magnesium germanium nitride in P3m1, under biaxial strain of -1.5% in the (0001) plane; PBE+D3(BJ); E_strained − E_unstrained: 5.725 meV atom⁻¹; mean in-plane stress σ∥ (positive = tensile): -5.035 GPa
ScInGa2O6 in R3, R3 order with 100% unlike pairs; PET-OMat-S+D3(BJ) (machine-learned potential); mean atomic volume: 11.0 Å³/atom